Calculated properties

With BEEF-vdW, we obtain for Mg2Pt4AlGa3 (Pmm2) (remark: doubtful: it includes the strain energy of another functional's geometry) a ΔE relative to the Fmm2 configuration of 1.654 meV/atom.